Computed values

According to DFT-r2SCAN, F substituting for O (3-fold site) in Na2BiSbO4 (space group C2) (1 in 16) has a lattice constant a of 7.546 Å, a lattice constant b of 7.243 Å, a lattice constant c of 5.844 Å, a mean distance from the doped site to its 3 nearest neighbours of 2.300 Å and a change in volume per atom of -0.372 %.

At the DFT-r2SCAN level, substitutional In on the Zn site in Zr₅Zn (space group P4/mmm) (11.1% In substitution) shows a lattice constant a of 3.250 Å, a lattice constant c of 12.48 Å, a mean distance from the doped site to its 12 nearest neighbours of 3.083 Å and a change in volume per atom of 0.740 %.

According to DFT-HSE06, InTaO₄ (space group C2/m) has a lattice constant a of 13.25 Å, a lattice constant b of 3.880 Å and a lattice constant c of 6.940 Å.

According to DFT-r2SCAN, substitutional O on the N site in Hf₂InN (space group R-3m) (1/7 substitution) has a lattice constant a of 3.224 Å, a lattice constant c of 22.35 Å, a mean distance from the doped site to its 6 nearest neighbours of 2.285 Å and a change in volume per atom of 0.057 %.

According to DFT-r2SCAN, SrPd₄Si₂ (space group P4₂/mnm) has a lattice constant a of 7.953 Å, a lattice constant c of 3.756 Å, a density of 7.960 g/cm³, a mean distance to the nearest neighbour of 2.549 Å and a shortest distance between two atoms of 2.464 Å.

At the DFT-r2SCAN level, Na₂MnGeO₄ (space group Pc) shows a lattice constant a of 5.399 Å, a lattice constant b of 5.755 Å and a lattice constant c of 8.911 Å.

According to DFT-r2SCAN, Ba₂YB₂O₆Cl (space group P2₁/m) has a lattice constant a of 6.435 Å, a lattice constant b of 5.309 Å and a lattice constant c of 11.31 Å.

At the DFT-HSE06 level, Sb substituting for Mg (site 1 of 2) in MgS2O7 (space group P-1) (16.7% Sb) shows a lattice constant a of 4.972 Å, a lattice constant b of 7.216 Å, a lattice constant c of 8.427 Å, a mean distance from the doped site to its 6 nearest neighbours of 2.482 Å and a change in volume per atom of 4.417 %.